Computed values

According to r²SCAN+rVV10, the (100) cubic Cd3BeTe4 surface (space group P-43m) (outermost layer a half layer of Cd, subsurface 2 Te) has a mean tensile surface stress (τ_11 + τ_22)/2 of 0.1 N/m.

At the r²SCAN level, the (103) alpha-CeIr2Si2 surface (outermost layer Ir, subsurface Si, pattern: 2 of 2 that end so) shows a mean tensile surface stress (τ_11 + τ_22)/2 of -1.2 N/m.

According to r²SCAN, the (110) surface of YGe2 (space group Cmcm) (ending in Y over Ge) has a mean tensile surface stress (τ_11 + τ_22)/2 of 0.2 N/m.

At the r²SCAN level, the (20-1) monoclinic Y2Ag3BiS6 surface (space group C2/m) (outermost layer a half layer of Ag, subsurface Ag and 3 S) shows a mean tensile surface stress (τ_11 + τ_22)/2 of -0.9 N/m.

According to r²SCAN, the (010) orthorhombic TmNiSi2 surface (space group Cmcm) (outermost layer Si, subsurface Tm) has a mean tensile surface stress (τ_11 + τ_22)/2 of 0.9 N/m.

According to r²SCAN, the (112) tetragonal LaRh2Ga2 surface (space group P4/nmm) (outermost layer RhGa, subsurface La2Rh2Ga2) has a mean tensile surface stress (τ_11 + τ_22)/2 of 1.2 N/m.

At the r²SCAN+rVV10 level, the (100) orthorhombic BiSbO3 surface (space group Pnnm) (outermost layer Bi, subsurface Sb) shows a mean tensile surface stress (τ_11 + τ_22)/2 of 0.0 N/m.

At the r²SCAN level, the (010) orthorhombic Pt5Al3 surface (space group Pbam) (outermost layer Pt, subsurface Al) shows a mean tensile surface stress (τ_11 + τ_22)/2 of 1.9 N/m.

At the r²SCAN level, the (100) tetragonal Ho2CdGe2 surface (space group P4/mbm) (outermost layer a half layer of Cd, subsurface Ge) shows a mean tensile surface stress (τ_11 + τ_22)/2 of 0.6 N/m.

According to r²SCAN, the (100) tetragonal UGeS surface (space group P4/nmm) (outermost layer UGeS, subsurface UGeS) has a mean tensile surface stress (τ_11 + τ_22)/2 of 0.9 N/m.

According to r²SCAN, the (10-10) surface of LaAl2Ge2 (space group P-3m1) (ending in half a plane of La over AlGe) has a mean tensile surface stress (τ_11 + τ_22)/2 of 1.0 N/m.

At the r²SCAN level, the (0001) rhombohedral Ag6SiF12 surface (space group R-3) (outermost layer 3 F, subsurface 3 F and 3 Ag) shows a mean tensile surface stress (τ_11 + τ_22)/2 of 0.9 N/m.

According to r²SCAN, the (010) orthorhombic InS surface (space group Pnnm) (outermost layer S, subsurface In) has a mean tensile surface stress (τ_11 + τ_22)/2 of 0.8 N/m.

At the r²SCAN level, the (010) orthorhombic Hf2Ni3Si4 surface (space group Cmce) (outermost layer Ni, subsurface Si) shows a mean tensile surface stress (τ_11 + τ_22)/2 of 1.6 N/m.

According to r²SCAN+rVV10, the (010) orthorhombic Ba2SnS4 surface (space group Ama2) (outermost layer a half layer of Ba, subsurface S) has a mean tensile surface stress (τ_11 + τ_22)/2 of 0.1 N/m.

At the r²SCAN+U level, the (110) monoclinic MnSe2O5 surface (space group C2/c) (outermost layer Se, subsurface O) shows a mean tensile surface stress (τ_11 + τ_22)/2 of 1.1 N/m.

At the r²SCAN level, the (010) orthorhombic Ti4ZnN2 surface (space group Cmcm) (outermost layer a half layer of Ti, subsurface Ti) shows a mean tensile surface stress (τ_11 + τ_22)/2 of 0.4 N/m.

According to r²SCAN, the (010) orthorhombic IrIn2 surface (space group Fddd) (outermost layer a half layer of Ir2In2, subsurface In) has a mean tensile surface stress (τ_11 + τ_22)/2 of 1.7 N/m.

According to r²SCAN, the (201) cubic BiNiSe surface (space group P213) (outermost layer Ni, subsurface BiSe2) has a mean tensile surface stress (τ_11 + τ_22)/2 of 0.3 N/m.

According to r²SCAN, the (103) surface of YNi2Si2 (space group I4/mmm) (ending in Ni over Si) has a mean tensile surface stress (τ_11 + τ_22)/2 of 0.6 N/m.

According to r²SCAN+U, the (11-20) rhombohedral AgCoF3 surface (space group R-3c) (outermost layer 2 F, subsurface F) has a mean tensile surface stress (τ_11 + τ_22)/2 of 0.8 N/m.

At the r²SCAN level, the (01-12) rhombohedral Y2Rh3Pt surface (space group R-3m) (outermost layer a half layer of Rh, subsurface Y) shows a mean tensile surface stress (τ_11 + τ_22)/2 of 2.1 N/m.

At the r²SCAN level, the (100) orthorhombic V3SiC surface (space group Pnma) (outermost layer V (out of VC), subsurface V, C (out of VC) and Si) shows a mean tensile surface stress (τ_11 + τ_22)/2 of 1.7 N/m.

According to r²SCAN+rVV10, the (010) monoclinic AgGaTeS surface (space group Cc) (outermost layer Ag, subsurface Te) has a mean tensile surface stress (τ_11 + τ_22)/2 of 0.7 N/m.